| Formula | Symmetry | System | Method | Remark | Result |
|---|---|---|---|---|---|
| CaV2O6 | C2/m | Si on V's site | HSE06 | - | acceptor ionization energy (0/−1) 2.28 eV; (0/−1) charge transition level below the CBM 2.23 eV |
| defect chalcopyrite ZnAl2Te4 | - | native tellurium interstitial | HSE06 | further charges may be stable | (+2/0) charge transition level above the VBM 0.63 eV; (+2/0) charge transition level below the CBM 1.82 eV; (0/−2) charge transition level above the VBM 2.19 eV; (0/−2) charge transition level below the CBM 0.25 eV |
| HfZrO4 | P-1 | O vacancy, site 2i at 0.43 0.17 0.34 | DD-RSH-CAM | further charges may be stable | (+2/+1) charge transition level above the VBM 4.31 eV; (+2/+1) charge transition level below the CBM 2.20 eV; (+1/0) charge transition level above the VBM 4.82 eV; donor ionization energy (+1/0) 1.69 eV |
| baddeleyite-type HfO2 | - | lithium interstitial defect complexed with a zirconium substitutional on hafnium | r2SCAN | some electrons of Zr_Hf–Li_i(0) may be the host's own | (+1/0) charge transition level above the VBM 4.35 eV |
| CdIn2GeAs4 | I-42m, #121 | cadmium vacancy defect | DD-RSH-CAM | further charges may be stable | (+2/−2) charge transition level above the VBM 0.16 eV; (+2/−2) charge transition level below the CBM 0.38 eV |
| GaTeCl | Pnnm, #58 | chromium substitutional on gallium | r2SCAN+rVV10 with HSE06 band edges | - | (+1/0) charge transition level above the VBM 0.24 eV; donor ionization energy (+1/0) 2.79 eV; acceptor ionization energy (0/−1) 1.60 eV; (0/−1) charge transition level below the CBM 1.43 eV; (−1/−3) charge transition level above the VBM 2.62 eV; (−1/−3) charge transition level below the CBM 0.40 eV |
| AgCuHgSiS4 | I-4 | F on S's site | r2SCAN with HSE06 band edges | - | (+1/−1) charge transition level above the VBM 1.16 eV; (+1/−1) charge transition level below the CBM 0.30 eV |
| hexagonal ZnTe | P63mc, #186 | oxygen substitutional on tellurium | HSE06 | - | acceptor ionization energy (0/−1) 1.95 eV; (0/−1) charge transition level below the CBM 0.39 eV; (−1/−2) charge transition level above the VBM 2.16 eV; (−1/−2) charge transition level below the CBM 0.19 eV |